First-principles data

* Ge2Si5C5 [#156]: DFT-r2SCAN (remark: doubtful: it includes the strain energy of another functional's geometry) formation energy 0.9 eV/atom
* Hg4S2SeTe [#156]: DFT-PBE (remark: doubtful) formation energy -0.1 eV/atom